Simulation summary

Crystal  Symmetry  Method  Elastic stiffness constant C44 [GPa]  VRH Poisson's ratio  Speed of sound (longitudinal, polycrystalline) [km/s]  Polycrystalline shear wave velocity [km/s]  Debye temperature from elastic wave velocities [K]
tetragonal CoMnSi2Zr  #119  PBEsol  101.6  0.338  6.580  3.256  456.0
Ti2Te  P63/mmc  PET-OMat-S (machine-learned potential)  66.35  0.263  4.994  2.833  344.0
rhombohedral Cu3IrY2  #166  PET-OMat-S (machine-learned potential)  47.14  0.344  4.205  2.048  266.1
hexagonal NScTi2  #194  MACE-MPA-0 (machine-learned potential)  27.61  0.305  6.826  3.612  487.7